Simulation summary

| crystal | space group | theory | refractive index at long wavelengths | electronic permittivity | refractive index at 589 nm | birefringence at long wavelengths | birefringence at 589 nm | Abbe number |
|---|---|---|---|---|---|---|---|---|
| CaFeTaO5 | C2/c | r2SCAN+U shifted to the HSE06 gap | 2.01 | 4.02 | 2.06 | 0.049 | 0.055 | 25 |